monoclinic HfO2 (space group P21/c), tungsten atom occupying a hafnium lattice site (W_{Hf}), charge -1, spin 3/2, about C1 symmetry, nucleus: Hf with 7 O at 2.05 to 2.26 Å, 3.37 Å from the atom with the most spin / DD-PBE0 on HSE06 geometries (remark: hardly checked against measurements for such a metal; the isotropic part lacks core polarization) / A_iso(¹⁷⁷Hf) 5.28 MHz / axial hyperfine constant b of hafnium-177 with A∥ = a + 2b -0.14 MHz